Simulation summary

At the LAK on r²SCAN geometries level, an In atom (neighbours O at 2.07, 2.11, 2.13, 2.15 and 2.23 Å; nearest metal Ga at 3.20 Å; 2.54 Å from the defect) at an O vacancy (charge +1; the missing O was bonded to 3 In and 1 Ga; nearest metals Ga at 1.8 Å, In at 2.3 Å, In at 2.5 Å, In at 2.7 Å and Ga at 3.3 Å) in amorphous InGaZnO4 with a low mass density of 5.53 g cm⁻³ (remark: not checked against measurements; a learned potential made the glass; the isotropic part lacks core polarization; this form is never the stable one in HSE06) shows an isotropic ¹¹⁵In hyperfine coupling of 27.0 MHz, a principal ¹¹⁵In hyperfine value (smallest in size) of 24.7 MHz, a principal ¹¹⁵In hyperfine value (middle in size) of 25.1 MHz and a principal ¹¹⁵In hyperfine value (largest in size) of 31.3 MHz.